Computed values

When orthorhombic Rh2LaSrO6 [Pmn21, orthorhombic] is calculated with DFT (r2SCAN), the logarithmic derivative of the magnetic moment with respect to volume is 0.15 and the B is 184 GPa.
When Ba2MgGa [Cmcm] is calculated with DFT (r2SCAN), the logarithmic derivative of the magnetic moment with respect to volume is 1.69 and the B is 23.3 GPa.
We ran DFT (r2SCAN) on orthorhombic IrCeGe [Pnma, orthorhombic] and found that its logarithmic derivative of the magnetic moment with respect to volume is 3.95 and its B is 116 GPa.
We ran DFT (r2SCAN) on tetragonal AlMnSc2 [P4/mmm, tetragonal] and found that its logarithmic derivative of the magnetic moment with respect to volume is 0.59 and its B is 72.2 GPa.
When rhombohedral Ti3MnMg2S8 [R-3m, rhombohedral] is calculated with DFT (r2SCAN), the logarithmic derivative of the magnetic moment with respect to volume is 0.12 and the B is 79.8 GPa.
We ran r2SCAN+U on monoclinic ReCoSr2O6 [P21/c, monoclinic] and found that its logarithmic derivative of the magnetic moment with respect to volume is 0.27 and its B is 148 GPa.
When orthorhombic Fe5MnZr6 [Immm, orthorhombic] is calculated with DFT (r2SCAN), the logarithmic derivative of the magnetic moment with respect to volume is 1.96 and the B is 102 GPa.
When tetragonal AlInTiHf [P4mm, tetragonal] is calculated with DFT (r2SCAN), the logarithmic derivative of the magnetic moment with respect to volume is 20.7 and the B is 106 GPa.